crystal	symmetry	case	theory	result	experiment
Sr₄Ti₃Nb₂O₁₅ (strontium titanium niobium oxide)	R-3m, #166	-	r2SCAN	mass density 5.04 g/cm^3; formation energy ΔEcp relative to the most competing phases 31 meV atom⁻¹; cohesive energy 6.50 eV per atom	-
Sc₃AsTe₃	P2₁/m, #11	-	r2SCAN+rVV10	mass density 5.27 g/cm^3; formation energy ΔEcp relative to the most competing phases 49 meV atom⁻¹; cohesive energy 4.74 eV per atom; D(EF) 0.11 per eV per atom	-
LiSbF6	Fm-3m	-	r2SCAN+rVV10	mass density 3.46 g/cm^3; formation energy ΔEcp relative to the most competing phases 29 meV atom⁻¹; cohesive energy 3.97 eV per atom	-
Li₅Zn₂Ge₂ (lithium zinc germanide)	P-3m1, #164	-	r2SCAN	mass density 4.03 g/cm^3; formation energy ΔEcp relative to the most competing phases 4 meV atom⁻¹; cohesive energy 2.44 eV per atom; D(EF) 0.13 per eV per atom	-
cubic BaPtAs	-	-	r2SCAN	mass density 8.75 g/cm^3; formation energy ΔEcp relative to the most competing phases -107 meV atom⁻¹; cohesive energy 4.69 eV per atom; D(EF) 0.28 per eV per atom	-
YNbB₄ (yttrium niobium boride)	P6/mmm, #191	-	r2SCAN+rVV10	mass density 6.01 g/cm^3; formation energy ΔEcp relative to the most competing phases -59 meV atom⁻¹; cohesive energy 6.87 eV per atom; D(EF) 0.16 per eV per atom	-
intermetallic LuAu₂	I4/mmm, #139	-	r2SCAN	mass density 15.91 g/cm^3; formation energy ΔEcp relative to the most competing phases -104 meV atom⁻¹; cohesive energy 4.64 eV per atom; D(EF) 0.31 per eV per atom	-
Y₄CuS₃ (yttrium copper sulfide)	R-3m, #166	-	r2SCAN	mass density 4.93 g/cm^3; formation energy ΔEcp relative to the most competing phases 44 meV atom⁻¹; cohesive energy 5.39 eV per atom; D(EF) 0.44 per eV per atom	-
intermetallic PdCu₃	R-3m, #166	-	r2SCAN	mass density 9.88 g/cm^3; formation energy ΔEcp relative to the most competing phases 77 meV atom⁻¹; cohesive energy 3.97 eV per atom; D(EF) 0.37 per eV per atom	-
ZrCoSi₃ (zirconium cobalt silicide)	Cmmm, #65	-	r2SCAN	mass density 5.24 g/cm^3; formation energy ΔEcp relative to the most competing phases 17 meV atom⁻¹; cohesive energy 5.50 eV per atom; D(EF) 0.30 per eV per atom	-
intermetallic LiMgPd₂Al₂	P-3m1, #164	-	r2SCAN	mass density 5.64 g/cm^3; formation energy ΔEcp relative to the most competing phases -12 meV atom⁻¹; cohesive energy 3.82 eV per atom; D(EF) 0.24 per eV per atom	-
AuScO₂ (gold scandium oxide)	P6₃/mmc, #194	-	r2SCAN	mass density 8.24 g/cm^3; formation energy ΔEcp relative to the most competing phases 17 meV atom⁻¹; cohesive energy 5.71 eV per atom	-
Ta5Ga2Si	I4/mcm	-	r2SCAN	mass density 13.62 g/cm^3; formation energy ΔEcp relative to the most competing phases 33 meV atom⁻¹; cohesive energy 6.70 eV per atom; D(EF) 0.40 per eV per atom	-
CaTb₂Se₄ (calcium terbium selenide)	Pnma, #62	-	r2SCAN+rVV10	mass density 5.99 g/cm^3; formation energy ΔEcp relative to the most competing phases 12 meV atom⁻¹	-
SrO2	I4/mmm	-	r2SCAN+rVV10	mass density 4.83 g/cm^3; formation energy ΔEcp relative to the most competing phases -113 meV atom⁻¹; cohesive energy 4.71 eV per atom	density 4.71 g/cm³ (tetragonal, X-ray density)
NiCu3	Cmmm	-	r2SCAN	mass density 9.24 g/cm^3; formation energy ΔEcp relative to the most competing phases 61 meV atom⁻¹; cohesive energy 4.02 eV per atom; D(EF) 0.45 per eV per atom	-
Sr₄Ni₃O₉ (strontium nickel oxide)	P321, #150	-	r2SCAN	mass density 5.57 g/cm^3; formation energy ΔEcp relative to the most competing phases 2 meV atom⁻¹; cohesive energy 5.05 eV per atom	-
Sr₇Pa₄ZrF₄₄ (strontium protactinium zirconium fluoride)	P1, #1	-	r2SCAN	mass density 4.66 g/cm^3; formation energy ΔEcp relative to the most competing phases 45 meV atom⁻¹; cohesive energy 5.14 eV per atom	-
intermetallic Rh₂NbGa	I4/mmm, #139	-	r2SCAN	mass density 10.40 g/cm^3; formation energy ΔEcp relative to the most competing phases -33 meV atom⁻¹; cohesive energy 5.73 eV per atom; D(EF) 0.35 per eV per atom	-
ScSbSe	P4/nmm, #129	-	r2SCAN	mass density 5.58 g/cm^3; formation energy ΔEcp relative to the most competing phases 104 meV atom⁻¹; cohesive energy 4.27 eV per atom; D(EF) 0.40 per eV per atom	-
intermetallic Zr₂ZnSn₃	Pmma, #51	spin polarisation off	r2SCAN	mass density 7.73 g/cm^3; cohesive energy 4.17 eV per atom; D(EF) 0.418 per eV per atom	-
Lu₂₄Cu₂₃ScO₇₂ (lutetium copper scandium oxide)	P-1, #2	-	r2SCAN+U	mass density 8.71 g/cm^3; formation energy ΔEcp relative to the most competing phases 79 meV atom⁻¹	-
Cu₂ZnSnSe₂S₂	C2, #5	-	r2SCAN	mass density 5.18 g/cm^3; formation energy ΔEcp relative to the most competing phases 18 meV atom⁻¹; cohesive energy 3.44 eV per atom	-
Sr₂Al₂O₅ (strontium aluminum oxide)	Ima2, #46	-	r2SCAN+rVV10	mass density 4.63 g/cm^3; formation energy ΔEcp relative to the most competing phases 34 meV atom⁻¹; cohesive energy 6.11 eV per atom	-